* Mg2Co3P (space group P63/mmc): r2SCAN plasma energy 2.51 eV, √⟨v_F²⟩ 2.81 ×10⁵ m/s, resistivity–mean free path product (ρλ) 23.4 ×10⁻¹⁶ Ω m², min. plasma freq. 2.35 eV, maximum plasma frequency 2.80 eV, figure of merit ρλ along the optimal transport axis 18.6 ×10⁻¹⁶ Ω m²
* BaLaGa (space group P4/nmm): r2SCAN plasma energy 1.58 eV, √⟨v_F²⟩ 3.17 ×10⁵ m/s, resistivity–mean free path product (ρλ) 70.0 ×10⁻¹⁶ Ω m², min. plasma freq. 0.81 eV, maximum plasma frequency 1.85 eV, figure of merit ρλ along the optimal transport axis 53.2 ×10⁻¹⁶ Ω m²
* CaHf4S8 (space group R-3m): r2SCAN plasma energy 3.10 eV, √⟨v_F²⟩ 5.18 ×10⁵ m/s, resistivity–mean free path product (ρλ) 27.2 ×10⁻¹⁶ Ω m², min. plasma freq. 1.34 eV, maximum plasma frequency 3.68 eV, figure of merit ρλ along the optimal transport axis 19.5 ×10⁻¹⁶ Ω m²
* V2CrCo (space group P4/mmm): r2SCAN plasma energy 4.67 eV, √⟨v_F²⟩ 3.62 ×10⁵ m/s, resistivity–mean free path product (ρλ) 9.43 ×10⁻¹⁶ Ω m², min. plasma freq. 4.50 eV, maximum plasma frequency 5.00 eV, figure of merit ρλ along the optimal transport axis 7.78 ×10⁻¹⁶ Ω m²